Computed values

Crystal; System; Method; Remark; Result
Ba(110) on MgO(001) (rock salt structure); -; r²SCAN+rVV10 with HSE06 band edges; -; electron barrier height 2.05 eV
type-B NiSi2 contact on Si(111), NiSi2(111)∥Si(111), with Bi dopant atoms on interfacial Si sites; 1.95·10¹⁴ at./cm²; HSE06; "a nearly equal site gives another shift; an idealized interface; the same calculation in r2SCAN failed its lab check"; "electron barrier height 0.46 eV; φB,p 0.69 eV"
trigonal CaMg2N2(0001) covered by cubic HfB12(111); -; r²SCAN+rVV10 with HSE06 band edges; this method failed a lab check: a barrier's change between two metals on one substrate; "electron barrier height 2.06 eV; hole barrier height 1.25 eV"
ScGa contact on Si(001); -; r²SCAN with HSE06 band edges; this method failed its lab check; "electron barrier height 0.05 eV; hole barrier height 1.07 eV"
interface between amorphous Y0.6Mg0.4O0.79N0.34 and 4H-SiC; -; r²SCAN with hybrid band edges; "a learned potential made the glass; this method failed a lab check: barrier for electrons"; electron tunneling barrier -0.396 eV
Os on ZnTe(001); -; r²SCAN with HSE06 band edges; "this method failed a lab check: a barrier's change between two contacts on one III–V crystal; this method failed a lab check: a barrier's change between two nitrides or other such compounds on Si or Ge"; "electron barrier height 1.60 eV; hole barrier height 0.36 eV"
trigonal InSiTe3(0001) covered by hexagonal V2AlC(0001); -; r²SCAN+rVV10 with HSE06 band edges; this method failed a lab check: a barrier's change between two metals on one substrate; "electron barrier height 0.00 eV; hole barrier height 0.87 eV"
orthorhombic BaI2(100) covered by cubic Fe4N(100); -; r²SCAN+rVV10 with HSE06 band edges; this method failed a lab check: a barrier's change between two metals on one substrate; "electron barrier height 1.12 eV; hole barrier height 2.78 eV"
In(101) on MgTiO3(10−14); -; r²SCAN+rVV10 with HSE06 band edges; -; electron barrier height 0.97 eV
cubic K2PtCl6(100) covered by tetragonal IrO2(110); -; r²SCAN+rVV10 with HSE06 band edges; this method failed a lab check: a barrier's change between two metals on one substrate; "electron barrier height 0.61 eV; hole barrier height 2.32 eV"
Na contact on GaN(000-1); -; r²SCAN with HSE06 band edges; this method failed its lab check; "electron barrier height 2.04 eV; hole barrier height 1.12 eV"
Ti3Pt contact on CdTe(001); -; r²SCAN with HSE06 band edges; this method failed its lab check; "electron barrier height 0.34 eV; hole barrier height 0.91 eV"
R-3m Y2C(0001) on F-43m CdTe(110); -; r²SCAN+rVV10 with HSE06 band edges; this method failed a lab check: a barrier's change between two metals on one substrate; "electron barrier height 0.05 eV; hole barrier height 1.24 eV"
tetragonal AgAlSe2(101) covered by cubic PrCd(100); -; r²SCAN+rVV10 with HSE06 band edges; "this method failed a lab check: a barrier's change between two metals on one substrate; 4f levels left out"; "electron barrier height 0.34 eV; hole barrier height 1.97 eV"
MnSi contact on Si(111), with Mg segregation; -; r²SCAN with HSE06 band edges; this method failed its lab check; "electron barrier height 0.32 eV; hole barrier height 0.80 eV"
cubic KMgF3(100) covered by hexagonal Ni3N(0001); -; r²SCAN+rVV10 with HSE06 band edges; this method failed a lab check: a barrier's change between two metals on one substrate; "electron barrier height 4.29 eV; hole barrier height 5.51 eV"